Simulation summary

We ran PBE+D3(BJ) on a sheet of InGaSe2 (+4% biaxial strain in its plane) (remark: doubtful) and found that its electron affinity is 4.88 eV.

When a sheet of Zr3SnS8 is calculated with HSE06 hybrid DFT, the electron affinity is 6.20 eV.

When a two-dimensional (2D) nanosheet of PtS2 (lattice fixed to that of PtSe2) is calculated with HSEsol, the electron affinity is 4.77 eV.

When a two-dimensional (2D) nanosheet of AgBP2S6 (isotropic in-plane strain of +0.75%) is calculated with DFT (PBE), the electron affinity is 4.55 eV.

When a two-dimensional (2D) nanosheet of MoSe2 (isotropic in-plane strain of -2%) is calculated with LAK, the electron affinity is 3.76 eV.

When a sheet of MgP2SnS6 is calculated with r2SCAN meta-GGA, the electron affinity is 3.71 eV.

We ran DFT (PBE) on a two-dimensional (2D) nanosheet of GeBiSbSe4 and found that its electron affinity is 4.75 eV.

When a two-dimensional (2D) nanosheet of WSSe is calculated with DFT (PBEsol) (remark: doubtful), the electron affinity is 4.00 eV.

When a sheet of PtSSe is calculated with DFT (PBEsol) (remark: doubtful), the electron affinity is 4.85 eV.

We ran r2SCAN meta-GGA on a two-dimensional (2D) nanosheet of ordered MgI0.5Br1.5 (remark: doubtful) and found that its electron affinity is 2.80 eV.

When a two-dimensional (2D) nanosheet of Si3H (isotropic in-plane strain of +1%) is calculated with r2SCAN meta-GGA, the electron affinity is 3.80 eV.

We ran DFT (PBE) on a two-dimensional (2D) nanosheet of ScFeCl6 (isotropic in-plane strain of +2%) and found that its electron affinity is 6.51 eV.

We ran PBE+D3 on a two-dimensional (2D) nanosheet of SnMgO2 (uniaxial Δa/a_0 = -3%, with a the shortest lattice vector) (remark: doubtful) and found that its electron affinity is 0.68 eV.

We ran PBE0@PBE on a two-dimensional (2D) nanosheet of SnO2 and found that its electron affinity is 4.98 eV.

When a two-dimensional (2D) nanosheet of MoTe2 (isotropic in-plane strain of +2%) is calculated with DFT-LDA, the electron affinity is 4.16 eV.

We ran rev-vdW-DF2 on a two-dimensional (2D) nanosheet of PbSe and found that its electron affinity is 3.32 eV.

When a sheet of As4Se4BrClI2 (+2.25% uniaxial strain along a shortest lattice vector) is calculated with DFT (PBEsol) (remark: doubtful: the k-points may have missed a band edge, or a crossing of bands), the electron affinity is 4.23 eV.

When a two-dimensional (2D) nanosheet of InSbTe3 (isotropic in-plane strain of +0.8%) is calculated with DFT (PBE) (remark: doubtful), the electron affinity is 4.91 eV.

We ran r2SCAN meta-GGA on a two-dimensional (2D) nanosheet of BeSiCSe (remark: doubtful) and found that its electron affinity is 4.09 eV.

When a sheet of WMoS4 is calculated with HSE06 hybrid DFT, the electron affinity is 3.88 eV.

When a two-dimensional (2D) nanosheet of ZrSe2 is calculated with DFT (PBEsol), the electron affinity is 5.20 eV.

When a two-dimensional (2D) nanosheet of MoSeTe (ε_yy = +2.4%, other strain components zero, y in-plane and ⊥ shortest lattice vector) is calculated with HSE06@PBE, the electron affinity is 3.65 eV.

When a two-dimensional (2D) nanosheet of InGaSe3 (+1% in-plane uniaxial strain perpendicular to the shortest lattice vector) is calculated with DFT (PBE) (remark: doubtful), the electron affinity is 5.82 eV.

When a two-dimensional (2D) nanosheet of In3SbTe6 (lattice fixed to that of Bi3SbTe6) is calculated with HSE06 hybrid DFT (remark: doubtful), the electron affinity is 4.75 eV.

When a two-dimensional (2D) nanosheet of Pt3TeS2Se3 (isotropic in-plane strain of +1%) is calculated with DFT-LDA, the electron affinity is 4.55 eV.

We ran LAK on a two-dimensional (2D) nanosheet of WSe2 and found that its electron affinity is 3.64 eV.

When a two-dimensional (2D) nanosheet of Sb2SeTe2 (isotropic in-plane strain of +1.2%) is calculated with DFT-LDA (remark: doubtful), the electron affinity is 4.56 eV.

We ran DFT (PBE) on a two-dimensional (2D) nanosheet of ordered In0.5Ga0.5S0.25Se0.75 (remark: doubtful) and found that its electron affinity is 4.56 eV.

When a two-dimensional (2D) nanosheet of ordered GeS1.5Se0.5 is calculated with PBE+SOC (remark: doubtful), the electron affinity is 5.57 eV.

We ran revTPSS on a two-dimensional (2D) nanosheet of ordered W0.5Mo0.5O3 (remark: doubtful) and found that its electron affinity is 6.80 eV.

We ran r2SCAN meta-GGA on a two-dimensional (2D) nanosheet of Sc2SeTe2 (+2% in-plane uniaxial strain perpendicular to the shortest lattice vector) and found that its electron affinity is 4.67 eV.

When a sheet of GaTe (+1.5% uniaxial strain along a shortest lattice vector) is calculated with PBE+D3, the electron affinity is 3.87 eV.